Computed values

DD-RSH-CAM gives I substituting for Cl in AgBi2Se3Cl (space group P21/m) (1 in 4) a theoretical widest gap near the Fermi level of 1.179 eV and a theoretical gap between filled and empty levels of 1.179 eV.